Calculated properties

crystal & space group & system & theory & remark & result & experiment \\
\hline
ZrZn3 & Pm-3m & - & AM05 & - & lowest optical phonon frequency at Γ (imaginary shown as negative) 77.27 cm^-1 & - \\
luzonite-type In0.25Ga0.75As & - & - & GFN1-xTB (tight binding) & - & average volume per atom 24.3 Å³ per atom & - \\
alpha-PbO & P4/nmm & - & r2SCAN+rVV10 & - & lowest optical phonon frequency at Γ (imaginary shown as negative) 90.59 cm^-1 & - \\
rocksalt GaAs & - & - & RPBE & - & calculated band gap 0.00 eV & GaAs (phase not stated): band gap 1.4 eV (direct, absorption edge) \\
ZnSiN2 & Ima2 & - & revPBE+D3(BJ) & doubtful & D(E) averaged from about 0.2 eV below to about 0.2 eV above EF 0.035 states/eV per atom & - \\
ordered Sn0.5Ge0.25Si0.25 & P-4m2 & under 3 GPa & PBE+D3 & - & average volume per atom 27.3 Å³ per atom & - \\
YSc2In2N5 & R3m & +0.8% equibiaxial strain in (0001) & LDA & - & directional harmonic mean hole mass ⟨1/mh*⟩⁻¹ 0.407 m_0; E_strain 1.943 meV/atom; average of the two in-plane principal stresses (tension taken as positive) 3.415 GPa & - \\
Au3PdCu4Sn4 & Amm2 & - & PBEsol & - & mass per unit volume 11.38 g/cm³; ⟨dNN⟩ 2.653 Å; cell length a 5.681 Å; lattice constant b 5.675 Å; c-axis lattice parameter 12.91 Å; average distance from the Pd site to its 10 nearest neighbors 2.788 Å & - \\
B3PAsSb & P3m1 & - & LDA & - & bulk modulus B 136 GPa & - \\
AlB2 & P6/mmm & +2.25% equibiaxial strain in (10-10) & WC & - & lowest optical phonon frequency at Γ (imaginary shown as negative) 258.5 cm^-1 & - \\
ordered Mg0.5Cd0.5Te & P3m1 & - & PBE+SOC & - & electron effective mass m* 0.12 m_0 & - \\
graphane (CH) & P-3m1 & +3% shear, axes [11-20] and [1-100] & LDA & - & E_strain 4.589 meV/atom; shear stress σs 8.066 GPa & - \\
MnFeNi2 & Imm2 & +0.5% equibiaxial strain in (100) & PET-OMat-S (machine-learned potential) & - & average volume per atom 11.1 Å³ per atom & - \\
In4Al2N3Sb3 & Cm & - & PBEsol & doubtful & D(E) averaged from about 0.4 eV below to about 0.4 eV above EF 0.252 states/eV per atom & - \\
RuPtAg2Al8 & C2 & - & PET-OMat-S (machine-learned potential) & - & lowest optical phonon frequency at Γ (imaginary shown as negative) 49.47 cm^-1 & - \\
Al4N3P & Pm & - & PBE & - & bulk modulus B 147 GPa & - \\
Nb3Sb & Pm-3n & -1.2% biaxial strain in the (001) plane & LDA & doubtful & D(E) averaged from about 0.2 eV below to about 0.2 eV above EF 0.459 states/eV per atom & - \\
Ca3ZnF8 & Cmmm & - & HSE06@PBE & - & calculated lowest direct band-gap energy E_dir 7.376 eV & - \\
Sc2InAl2N5 & C2/m & - & PW91 & - & energy relative to the Imm2 ordering with 37% unlike pairs 0.167 meV/atom & - \\
KLaZr2O6 & Pmm2 & - & SevenNet-l3i5 (machine-learned potential) & without LO-TO splitting & highest optical phonon frequency at Γ 720 cm^-1 & - \\
MnSi & P2_13 & keeping the RhSi lattice & LDA (VWN) & - & calculated band gap 0.00 eV & unstrained MnSi (P213): band gap 0 eV (a metal, no gap) \\
BaSrSb & Imm2 & - & LDA & doubtful: it includes the strain energy of another functional's geometry & formation energy from the elements -0.95 eV atom⁻¹ & - \\
SrNaIn2 & Fm-3m & uniaxial strain ∥ [110]: -2.4%, transverse dimensions constant & PBE & without LO-TO splitting & highest optical phonon frequency at Γ 156 cm^-1 & - \\
ordered SnS0.5Se0.5 & Fd-3m & - & PBE & - & mass per unit volume 5.495 g/cm³; ⟨dNN⟩ 2.955 Å; cell length a 11.90 Å & - \\